Simulation summary

When ZnV₂Zr₃ (P4/mmm, no. 123) (using the Zr₃Ti₂Zn cell parameters) is calculated with HSE06 hybrid DFT, the electronic density of states near the Fermi level (within about 0.2 eV) is 1.041 states/eV per atom.
We ran DFT (PBEsol) on Bi₂In₅Cs (P3m1, no. 156) (remark: doubtful) and found that its electronic density of states near the Fermi level (within about 0.2 eV) is 0.548 states/eV per atom.